crystal  case  functional  remark  result
6-layer MoS₂ with stacking order AbA-CaC-AbA-BcB-AbA-BcB  sites lettered from the bottom, anions in capitals  optB86b-vdW  not checked against measurements  lattice constant (fixed at the lone layer's) 3.161 Å; electrostatic potential step (vacuum above minus below) -59.5 mV; out-of-plane 2D polarization (positive upward) -0.527 pC/m
a bilayer of ZrSSe (Se-Zr-S from the bottom) on SnS2 sliding from AbC AcB to AbC BaC stacking  sites lettered from the bottom, anions in capitals, strained to a common lattice  optB86b-vdW  not checked against measurements  lattice constant 3.688 Å; change in the electrostatic potential step (vacuum above minus below) -154.9 mV; switchable 2D polarization (half the magnitude of the change in the vertical dipole per area) 0.686 pC/m
a bilayer of GaSe-type Ga2SSe (Se-Ga-Ga-S from the bottom) on ZrS2 sliding from AbC AccA to AbC BaaB stacking  sites lettered from the bottom, anions in capitals, strained to a common lattice  rev-vdW-DF2  not checked against measurements  lattice constant 3.676 Å; change in the electrostatic potential step (vacuum above minus below) -85.9 mV; switchable 2D polarization (half the magnitude of the change in the vertical dipole per area) 0.380 pC/m
a 5-layer stack of H-MoTe2 in AbA BcB CaC BcB CaC stacking  sites lettered from the bottom, anions in capitals  rev-vdW-DF2  not checked against measurements  lattice constant (fixed at the lone layer's) 3.523 Å; electrostatic potential step (vacuum above minus below) -117.1 mV; out-of-plane 2D polarization (positive upward) -1.037 pC/m
α-In₂Se₃-type AlInTe₃ monolayer ordered Te-Al-Te-In-Te upward  relaxed from a polar start, fourfold metal below and sixfold above  r2SCAN+rVV10  another form is lower than the polar one  lattice constant 4.229 Å
a 4-layer stack of WSi2N4 in AbBcBbA CaAbAaC AbBcBbA BcCaCcB stacking  sites lettered from the bottom, anions in capitals  r2SCAN+rVV10  -  lattice constant (fixed at the lone layer's) 2.895 Å